Calculated properties

At the LC-ωPBE level, Al2PSb [R3m] (+2.4% biaxial strain in the (0001) plane) shows a theoretical E_gap of 5.42 eV.
According to evGW0@r²SCAN, NaC2S2 [C2/m, monoclinic] has a theoretical E_gap of 2.75 eV.
At the rev-vdW-DF2 level, zincblende magnesium monosulfide shows a theoretical E_gap of 3.38 eV.
According to HSE06 hybrid DFT, La5Ta2O12 [C2/m, monoclinic] (remark: doubtful: a missing or small moment may come from starting with too little spin, or none) has a theoretical E_gap of 0.00 eV.